Calculated properties

1. the reaction cyclo[CCCHCHCHCH]* → CCHCHCHCHC* on Pt(111): harmonic transition-state theory on rev-vdW-DF2 (remark: this method missed its lab check on barriers) log10 of the forward rate constant in s⁻¹ (200 °C) -0.2, log10 of the forward rate constant in s⁻¹ (300 °C) 2.1, log10 of the forward rate constant in s⁻¹ (400 °C) 3.8, log10 of the backward rate constant in s⁻¹ (300 °C) 1.0
2. Ge(100)-(2×1), with one H on each dimer atom, etch step (*Ge)2(*GeH)Ge(OCH3) + HF(g) → (*Ge)2GeF(OCH3) + *GeH2 (HF breaking the Ge-Ge dimer bond), 1.28 nm² cell: rev-vdW-DF2//r2SCAN+rVV10 (remark: not checked against measurements) adsorption energy before reaction (negative if bound) -0.57 eV, reaction energy (from the separated reactants to the product) -0.48 eV
3. tetragonal GeO2, (F_O–Va_O) defect complex, charge 0, spin 1/2, about C2v symmetry, nucleus: O with 3 Ge at 1.85 to 1.87 Å, 1.87 Å from the atom with the most spin, mean of 2 alike: PBEsol on HSE06 geometries isotropic ¹⁷O hyperfine coupling a -50.7 MHz, axial ¹⁷O hyperfine coupling b (A∥ = a + 2b) -7.50 MHz, quadrupole coupling eQVzz/h of ¹⁷O 7.26 MHz, net spin on the atom (in its Voronoi cell) 0.049 electrons
4. Langmuir–Hinshelwood step CH3OH* + Cl* → CH3O* + HCl* on the (321) surface of Mo precovered with 7.2 Cl per nm², 1.11 nm² cell: rev-vdW-DF2 (remark: the barrier may be too high, as the path starts above the reactants' lowest state) O-H distance in the transition state (breaking bond) 1.41 Å, H-Cl distance in the transition state (forming bond) 1.43 Å, magnitude of the transition state's imaginary frequency (rigid slab) 160 cm-1, net Bader charge on the adsorbate in the transition state -0.58 e, zero-point correction to the forward barrier -0.10 eV
5. corundum (Al2O3), Cd_Al, charge 0, spin 1/2, about C1 symmetry, nucleus: O with 3 Al at 1.81 to 1.92 Å and 1 Cd at 2.05 Å, 2.81 Å from the atom with the most spin: HSE06 isotropic ¹⁷O hyperfine coupling a -6.44 MHz, axial ¹⁷O hyperfine coupling b (A∥ = a + 2b) -11.0 MHz, quadrupole coupling eQVzz/h of ¹⁷O 2.26 MHz, field-gradient asymmetry η 0.40, net spin on the atom (in its Voronoi cell) 0.060 electrons, net s spin on the atom (in its PAW sphere) 0.001 electrons
6. 4H-SiC (space group No. 186), (N_C–O_C) defect complex, on the hexagonal site of C and the quasi-cubic site of C, net spin 1 μB at charge 0 and 0 μB at charge -1, in a metastable form at charge 0: HSE06 (remark: one charge is never the lowest (negative U); it has rearranged away from the named sites; one vibration describes it poorly; from an extrapolated curve; such values missed their lab check) Huang Rhys factor (charge -1, from the geometry of charge 0) 26
7. the reaction CN* → C* + N* on Al-terminated Ni2Al3(10-11): harmonic transition-state theory on rev-vdW-DF2 (remark: this method missed its lab check on barriers) log10 of the forward rate constant in s⁻¹ (200 °C) -4.9, log10 of the forward rate constant in s⁻¹ (300 °C) -1.8, log10 of the forward rate constant in s⁻¹ (400 °C) 0.4, log10 of the backward rate constant in s⁻¹ (300 °C, per site at unit coverages) -18.2
8. ceria (CeO2), K_Ce: r2SCAN with HSE06 band edges (remark: a further charge may be stable) highest stable charge 1 e, lowest stable charge -3 e
9. magnesium at a Σ7 (321)[-111] symmetrical tilt grain boundary in face-centered cubic copper, 1.05 solute atoms per nm²: r2SCAN (remark: this method missed its lab check) segregation energy from its most stable site in bulk Cu (negative if bound) (most stable site) -0.65 eV
10. rearranged amorphous Si3N4 with F and NH, one impact of a neutral 50 eV Ar atom, incident at 75° from the normal, on a line that passes 0.80 Å from H 0.7 Å above the top and 1.53 Å from N at the top, slab at 0 K, depths below the host's highest atom, negative above it: r2SCAN molecular dynamics (remark: one trajectory, not a mean; a learned potential made the glass) gain in potential energy (at 0.8 fs) -0.03 eV, gain in potential energy (at 5 fs) 0.05 eV, gain in potential energy (at 9.2 fs) 0.82 eV, gain in potential energy (at 13.5 fs) 3.69 eV, gain in potential energy (at 18.2 fs) 6.63 eV, gain in potential energy (at 22.9 fs) 8.20 eV
11. bond-breaking step NH3* → NH2* + hydrogen adatom on ruthenium (0001) with a preadsorbed PF3 density of 2.9 nm⁻², 1.02 nm² cell: r2SCAN+rVV10//rev-vdW-DF2 (remark: the same calculation in rev-vdW-DF2 missed its lab check on clean surfaces' barriers) activation barrier from the adsorbed reactant 1.29 eV, reverse activation barrier from the separately adsorbed products 1.37 eV, energy of the transition state less that on the clean surface, both relative to the gas -0.11 eV
12. the aqueous oxidation of the Si-Si bond of SiH3-SiH3 (a cluster model of silicon) by H2O2, 4 further explicit waters, etchant at 1 mol/L, multistep oxidation: DLPNO-CCSD(T)/CBS//B3LYP-D4 plus ωB97M-V/SMD solvation (remark: this method missed its lab check; in ωB97M-V/SMD it lies below a neighboring minimum, so is no barrier from that side) Gibbs energy of the first transition state relative to the separated reactants (Si-O forms and 2 H transfers, 25 °C) 103.2 kJ/mol
13. silicon monovacancy near the interface of SiO2 with the (111) face of silicon, 1.9 Å into the Si from interface 1, at a site bonded to 4 Si: HSE06 (remark: one site in one model) net spin moment (charge state +1) 1 μB, shortest distance across the vacancy, Si-Si (charge state +1) 2.73 Å, largest Hirshfeld spin of one atom, on Si (charge state +1) 0.46 μB
14. Tb-doped m-HfO2 (P21/c), 18.8 cat% Tb, with 4.69% compensating O vacancies, stress-free, one quasi-random Hf26Tb6O61 cell: HSE06 mean static permittivity (at fixed strain) 16.7, lowest principal static permittivity (at fixed strain) 14.9, middle principal static permittivity (at fixed strain) 17.1, highest principal static permittivity (at fixed strain) 18.0
15. clean Ni(111) single-crystal surface, ordered monolayer of the phosphonic acid C2H7O3P (R-PO(OH)2 → RPO3H* + ½ H2, R = ethyl), 4.81 molecules per nm², 1 per cell: BEEF-vdW on rev-vdW-DF2 geometries (remark: not checked against measurements) reaction energy per molecule (from the uncoated surface and the gas, negative if favourable) -1.09 eV, work function of the uncoated surface 5.28 eV
16. product complex of the gas-phase ligand exchange MoOCl3 + Al(N(CH3)2)3 → MoO(N(CH3)2)Cl2 + Al(N(CH3)2)2Cl, doublet: ωB97M-V//ωB97X-D3(BJ) (remark: not checked against measurements) enthalpy at 298 K relative to the separated reactants -284.1 kJ/mol